Lu1 O4 Y1 [No. 8] by r2SCAN+rVV10 => computed bandgap 4.3 eV
Mg-Au-In compound MgAuIn [No. 216], (110) facet by r²SCAN => surface energy σ 0.8 J m⁻²